Computed values

Task: estimate the r²SCAN+D3(BJ) result for SiH2Br2 (C2/c, monoclinic).
Answer: computed band gap 5.3 eV

Q: What does RS-DDH give for Ge2S3H2 (R-3, rhombohedral)?
A: The computed band gap is 4.4 eV.